Simulation summary

- amorphous In-Ga-Zn oxide (In:Ga:Zn = 1:4:1), O atom (bonded to 3 Ga; to 4 Ga without the defect; 3.66 Å from the defect) at an O vacancy holding two H (charge +2; as one H on metal and a hydroxyl; the missing O was bonded to 1 In, 1 Ga and 1 Zn; nearest metals Ga at 2.0 Å, In at 2.2 Å, Zn at 2.2 Å, Ga at 3.2 Å and Ga at 3.8 Å): r2SCAN (remark: such values missed their lab check; a learned potential made the glass) electric quadrupole coupling constant C_Q of the O-17 nucleus 5.42 MHz, electric field gradient asymmetry parameter 0.49
- amorphous Ga-Zn oxide (Ga:Zn = 5:1), O atom (bonded to 2 Ga and 1 Zn; 2.80 Å from the defect) at interstitial H (charge +1; as a hydroxyl; nearest metals Ga at 2.4 Å, Ga at 2.4 Å, Ga at 2.8 Å, Ga at 3.0 Å and Ga at 3.1 Å): LAK on r2SCAN geometries (remark: such values missed their lab check; a learned potential made the glass) electric quadrupole coupling constant C_Q of the O-17 nucleus 5.73 MHz
- amorphous indium gallium zinc oxide with an atomic ratio of In:Ga:Zn = 5:1:3, O atom (bonded to 2 In and 2 Zn; 3.07 Å from the defect) at two interstitial H from a split H2 (charge 0; as one H on metal and a hydroxyl; the metals nearest to either H are Zn at 1.7 Å, Zn at 2.0 Å, In at 2.5 Å, In at 2.6 Å and In at 2.6 Å): LAK on r2SCAN geometries (remark: such values missed their lab check; a learned potential made the glass) electric quadrupole coupling constant C_Q of the O-17 nucleus 2.93 MHz
- amorphous In-Ga oxide (In:Ga = 2:1), O atom (bonded to 2 In and 1 Ga at 1.78 to 2.22 Å), defect-free, quenched sample 7: r2SCAN with semicore states (remark: such values missed their lab check; a learned potential made the glass) electric quadrupole coupling constant C_Q of the O-17 nucleus 5.56 MHz
- amorphous In-Zn mixed oxide with a molar In-to-Zn ratio of 5:1, O atom (bonded to 4 In; 3.81 Å from the defect) at an O vacancy (charge +2; the missing O was bonded to 2 In and 1 Zn; nearest metals Zn at 2.3 Å, In at 2.5 Å, In at 2.9 Å, Zn at 3.2 Å and In at 3.2 Å): HSE06 on r2SCAN geometries (remark: such values missed their lab check; a learned potential made the glass) electric quadrupole coupling constant C_Q of the O-17 nucleus 4.48 MHz
- amorphous indium gallium zinc oxide with an atomic ratio of In:Ga:Zn = 4:1:1, O atom (bonded to 3 In; to 3 In and 1 Ga without the defect; 2.87 Å from the defect) at an O vacancy with one H 4.2 Å away (charge -1; as H on metal; the missing O was bonded to 1 In and 2 Ga; the metals nearest to the vacant site are Zn at 1.7 Å, In at 1.8 Å, In at 2.3 Å, In at 2.4 Å and Ga at 3.5 Å): r2SCAN (remark: such values missed their lab check; a learned potential made the glass; metals trap two of the electrons, and in HSE06 such forms are almost never as stable as charge +1; the sign means little, as η is near 1) electric quadrupole coupling constant C_Q of the O-17 nucleus 3.12 MHz, electric field gradient asymmetry parameter 0.91
- amorphous Ga-Zn mixed oxide with a molar Ga-to-Zn ratio of 1:1, O atom (bonded to 2 Ga and 1 Zn; 3.59 Å from the defect) at interstitial H (charge +1; as a hydroxyl; nearest metals Ga at 2.4 Å, Ga at 2.5 Å, Ga at 2.6 Å, Zn at 2.9 Å and Zn at 3.1 Å): LAK on r2SCAN geometries (remark: such values missed their lab check; a learned potential made the glass; includes a lasting rearrangement of the glass) electric quadrupole coupling constant C_Q of the O-17 nucleus 4.91 MHz
- amorphous In-Ga mixed oxide with a molar In-to-Ga ratio of 1:5, O atom (bonded to 1 In and 2 Ga at 1.84 to 2.36 Å), defect-free, quenched sample 5: r2SCAN with semicore states (remark: such values missed their lab check; a learned potential made the glass) electric quadrupole coupling constant C_Q of the O-17 nucleus 4.05 MHz
- amorphous Ga-Zn mixed oxide with a molar Ga-to-Zn ratio of 2:1, O atom (of a hydroxyl; neighbours Ga at 1.91 Å (which has 5 O), Zn at 1.93 Å (4 O); H at 0.984 Å; 0.98 Å from the defect) at interstitial H (charge +1; as a hydroxyl; nearest metals Ga at 2.4 Å, Ga at 2.5 Å, Zn at 2.5 Å, Ga at 2.6 Å and Ga at 3.4 Å): LAK on r2SCAN geometries (remark: such values missed their lab check; a learned potential made the glass; includes a lasting rearrangement of the glass) electric quadrupole coupling constant C_Q of the O-17 nucleus -5.78 MHz, electric field gradient asymmetry parameter 0.67
- amorphous In-Ga-Zn oxide (In:Ga:Zn = 1:3:6), O atom (bonded to 2 In and 1 Ga; 2.40 Å from the defect) at interstitial H (charge +1; as a hydroxyl; nearest metals Ga at 2.4 Å, Ga at 2.5 Å, Zn at 2.8 Å, In at 3.4 Å and Zn at 3.5 Å): HSE06 on r2SCAN geometries (remark: such values missed their lab check; a learned potential made the glass) electric quadrupole coupling constant C_Q of the O-17 nucleus 2.30 MHz
- amorphous indium gallium zinc oxide with an atomic ratio of In:Ga:Zn = 2:1:3, O atom (bonded to 3 In and 1 Zn; 3.41 Å from the defect) at interstitial H (charge -1; as a hydroxyl; nearest metals In at 2.3 Å, In at 2.5 Å, Zn at 2.5 Å, Zn at 2.6 Å and Zn at 2.7 Å): r2SCAN (remark: such values missed their lab check; a learned potential made the glass; metals trap two of the electrons, and in HSE06 such forms are almost never as stable as charge +1) electric quadrupole coupling constant C_Q of the O-17 nucleus -1.89 MHz, electric field gradient asymmetry parameter 0.81
- amorphous In-Zn mixed oxide with a molar In-to-Zn ratio of 2:1, O atom (bonded to 4 In; 3.84 Å from the defect) at an O vacancy with one H 4.4 Å away (charge -1; as H on metal; the missing O was bonded to 2 In and 2 Zn; the metals nearest to the vacant site are In at 1.8 Å, In at 2.0 Å, Zn at 2.2 Å, Zn at 3.2 Å and In at 3.5 Å): LAK on r2SCAN geometries (remark: such values missed their lab check; a learned potential made the glass; the structure isn't a minimum in HSE06; it may ionize in a larger cell; metals trap two of the electrons, and in HSE06 such forms are almost never as stable as charge +1) electric quadrupole coupling constant C_Q of the O-17 nucleus -2.58 MHz
- amorphous In-Ga-Zn oxide (In:Ga:Zn = 2:3:1), O atom (bonded to 1 In, 1 Ga and 2 Zn; 3.04 Å from the defect) at an O vacancy holding one H (charge -1; as H on metal; the missing O was bonded to 1 In, 1 Ga and 1 Zn; nearest metals In at 1.8 Å, Zn at 2.1 Å, Ga at 2.3 Å, In at 3.2 Å and In at 3.3 Å): r2SCAN (remark: such values missed their lab check; a learned potential made the glass; it may ionize in a larger cell; metals trap two of the electrons, and in HSE06 such forms are almost never as stable as charge +1; includes a lasting rearrangement of the glass) electric quadrupole coupling constant C_Q of the O-17 nucleus -2.58 MHz, electric field gradient asymmetry parameter 0.71
- amorphous indium gallium zinc oxide with an atomic ratio of In:Ga:Zn = 5:1:6, O atom (bonded to 4 Zn; 3.66 Å from the defect) at interstitial H (charge -1; as a hydroxyl; nearest metals Zn at 2.2 Å, Zn at 2.4 Å, In at 2.5 Å, Zn at 2.7 Å and In at 2.7 Å): HSE06 on r2SCAN geometries (remark: such values missed their lab check; a learned potential made the glass; it may ionize in a larger cell; metals trap two of the electrons, and in HSE06 such forms are almost never as stable as charge +1) electric quadrupole coupling constant C_Q of the O-17 nucleus 2.00 MHz
- amorphous indium gallium zinc oxide with an atomic ratio of In:Ga:Zn = 3:1:1, O atom (bonded to 1 In and 3 Ga; 3.55 Å from the defect) at an O vacancy holding two H (charge +2; as one H on metal and a hydroxyl; the missing O was bonded to 2 In and 1 Ga; nearest metals Ga at 1.7 Å, In at 2.3 Å, In at 2.9 Å, In at 3.3 Å and Zn at 3.4 Å): HSE06 on r2SCAN geometries (remark: such values missed their lab check; a learned potential made the glass; includes a lasting rearrangement of the glass) electric quadrupole coupling constant C_Q of the O-17 nucleus -2.84 MHz
- a-Ga2O3, O atom (bonded to 3 Ga at 1.83 to 1.92 Å), defect-free, quenched sample 8: r2SCAN with semicore states (remark: such values missed their lab check; a learned potential made the glass) electric quadrupole coupling constant C_Q of the O-17 nucleus 4.70 MHz